Simulation summary

| crystal | space group | method | result |
|---|---|---|---|
| potassium monophosphide (KP) | P2_12_12_1 | DFT (r2SCAN) | ρ 2.08 g/cm3; E_hull (compound itself excluded from the hull) -7 meV/atom; crystal binding energy relative to isolated atoms 2.67 eV atom⁻¹ |
| Sr2RuTcO6 (strontium ruthenium technetium oxide) | Cmcm | DFT (r2SCAN) | average volume per atom 12.3 Å^3/atom |
| MgAl6P6Te | P63 | DFT (r2SCAN) | E_hull (compound itself excluded from the hull) 74 meV/atom |
| Ac2NiAlO6 (actinium nickel aluminum oxide) | I4/mmm | r2SCAN+U | site magnetic moment (max.) 1.09 Bohr magnetons; magnetic polarization J 0.10 T; E(lowest non-FM order) − E(FM) 15 meV per magnetic atom |